First-principles data

V_O near the nitrided SiO2/polar-face 4H-SiC interface, 0.4 Å into the amorphous SiO2 from interface 1, the Si face, (0001), of 4H-SiC against nitrided SiO2, total charge 0, reaction: Si-Si + HCl → Si-Cl + H-Si
functional: r2SCAN+rVV10
remark: one path at one site in one model; may include a change elsewhere in the stack; not checked against measurements
relative energy of the initial state (zero: separated neutral site and HCl gas molecule): -0.13 eV
energy of the transition state with respect to the neutral site plus free HCl: 0.59 eV
EFS − E(site⁰) − E(HCl, gas): -1.19 eV

4H-silicon carbide, defect pair of B at the C position and Ge at the Si position, 4H polytype, charge 0, spin 1/2, on the hexagonal site of Si and the quasi-cubic site of C, about C1 symmetry, nucleus: C with 4 Si at 1.89 Å, 6.2 Å from the atom with the most spin
functional: DD-PBE0 on HSE06 geometries
isotropic ¹³C hyperfine coupling constant: 5.09 MHz
dipolar ¹³C hyperfine coupling constant T (A∥ = a_iso + 2T): 6.96 MHz
∫(ρ↑ − ρ↓) dV over the atom's Voronoi cell: 0.060 electrons

m-zirconia, Os at the Zr position, charge +1, spin 3/2, about C1 symmetry, nucleus: Zr with 7 O at 2.04 to 2.25 Å, 3.22 Å from the atom with the most spin
functional: DD-PBE0 on HSE06 geometries
remark: hardly checked against measurements for such a metal; the isotropic part is numerically unsure by about 3 MHz; the isotropic part lacks core polarization
⁹¹Zr isotropic hyperfine coupling constant: -7.67 MHz

clean InSb (110), neutral P atom on Sb's site, in-plane supercell area 1.80 nm²
functional: r2SCAN+rVV10
average P–host bond length in the topmost atomic layer: 2.55 Å
mean P–host bond length d_avg at a site in the second atomic layer: 2.60 Å
average bond distance ⟨r⟩ to the surrounding host atoms for P in the third atomic plane: 2.62 Å
average bond length between P and its host neighbors in the fourth atomic layer: 2.60 Å
average P–host bond length for P in the sixth atomic layer: 2.60 Å

P vacancy near the interface of Al2O3 on InP(001) with In surface termination, 1.9 Å into the InP from interface 2, the lower cation-terminated (001) face of InP against Al2O3, at a site bonded to 4 In
functional: HISS
remark: one site in one model; one charge is only metastable; includes a wider rearrangement of the stack; the same calculation in HSE06 missed its lab check
thermodynamic charge-state transition energy (0/-1) from the valence band top of InP: 2.05 eV
thermodynamic charge-state transition energy (0/-3) from the valence band top of InP: 2.07 eV

wet chemical oxidation of the Cd-S bond in CdS (cluster model Cd(OH)(H2O)2-SH) by aqueous Br2, 3 additional explicit water molecules, 1 M etchant, stepwise oxidation
functional: r2SCAN-D4/SMD//B3LYP-D4
remark: this method missed its lab check; the metal has fewer neighbors than in many solids, so may react far more easily than its film; the metal may hold too few waters; ωB97M-V's barriers on metals are below measured ones
ΔG‡(25 °C, largest rise from reactants or any earlier minimum): 41.5 kJ mol⁻¹
log10 k (Eyring, per bond, k in s⁻¹, 25 °C, 1 M etchant): 5.5

single Cu adatom at a triangular-microfacet step edge (B step) on the (0001) face of Mg
functional: transition-state theory on RPBE with r2SCAN+rVV10's prefactor
remark: the same calculation in r2SCAN+rVV10 missed its lab check on barriers; the adatom is metastable, as it's lower once it enters or rearranges the surface
rate constant k(25 °C) per path for hops along the step's lower edge: 3.6e+08 s⁻¹
rate constant k(100 °C) per path for hops along the step's lower edge: 2.1e+09 s⁻¹
rate constant k(250 °C) per path for hops along the step's lower edge: 1.5e+10 s⁻¹
rate constant k(400 °C) per path for hops along the step's lower edge: 4.6e+10 s⁻¹

Hf2Si2O5N2 glass, reaction Si-O + HBr → Si-Br + H-O of one molecule with one Si-O bond, at one 1.6 Å bond picked for a low transition state and for a low product, with the attacked Si bonded to 3 O and 1 N, and the leaving O to 1 Si and 1 Hf at an angle of 137° to the bond
functional: transition-state theory on r2SCAN+rVV10
remark: not checked against measurements; a learned potential made the glass; other bonds change too; the highest of 2 saddles; includes the molecule's move from another atom, where it may react more easily; rough, as the saddle's unstable mode wasn't resolved; the attacked bond doesn't fully break; no tunnelling or back reaction
common logarithm of the preexponential factor A in s⁻¹ (T = 25 °C, zero-point contribution included): 11.6
common logarithm of the preexponential factor A in s⁻¹ (T = 400 °C, zero-point contribution included): 12.0
common logarithm of the preexponential factor A in s⁻¹ (T = 900 °C, zero-point contribution included): 12.0